DFT results

Within r2SCAN+rVV10, Ba4RhPd (C2/c, monoclinic) is found to have a nearest neighbours (Ba–Rh) of 2.82 Å and a nearest neighbours (Ba–Pd) of 3.08 Å.
Cu3Al (001) deposited on NbP (001) was studied in r2SCAN+rVV10 (remark: the work of separation and contact potential missed their lab checks), where its work of separation equals 2.20 J/m² and its contact potential equals 0.32 eV.
Within r2SCAN + SOC, Mn3Ti3S8 (R-3m) is found to have a magnetic anisotropy constant of 0.063 MJ/m³ and a magnetic anisotropy energy of 0.018 meV per magnetic atom.
Within r2SCAN+rVV10, Ca5Si2Bi2 (Cmce, orthorhombic) is found to have a magnetic moment of 0.00 μB/atom.
Sr2Ni15Zn2 (R-3m, rhombohedral) was studied in r2SCAN + SOC, where its orbital moments (spins along c, Sr) equals -0.002 μB and its orbital moments (spins along a, Sr) equals -0.001 μB.
Within r²SCAN, the 197Au Mössbauer spectrum of Ca3YAu4 (Im-3m) is found to have a quadrupole splitting (Au) of -0.74 mm/s, a field gradient Vzz (Au) of -6.95 ×10²¹ V/m² and a field gradient's asymmetry (Au) of 0.00.
Within r2SCAN with HSE06 band edges, a substitutional aluminum impurity at the titanium site in ZnTiF6 (R-3, rhombohedral) (at the allowed chemical potentials that minimize its formation energy) (remark: further charges may be stable) is found to have a formation energy with Fermi level in mid gap of 0.42 eV.
Within r²SCAN, CsEu2F7 (C2/m, monoclinic) is found to have a field gradient Vzz (Cs) of -8.10 ×10²¹ V/m², a field gradient's asymmetry (Cs) of 0.59, a quadrupole coupling size (Cs) of 0.672 MHz and a highest NQR line (Cs) of 0.139 MHz.